| Formula | Symmetry | Theory | Density of states within about 0.2 eV of the Fermi level [states/eV per atom] |
|---|---|---|---|
| triclinic CsHg | P-1 | HISS+SOC | 0.621 |